Computed values

Task: estimate the HSE06 result for an atomically thin sheet of Br1 Ge2 P1 (biaxial strain ε$_∥$ = +1.2%).
Answer: theoretical E$_g$ 1.57 eV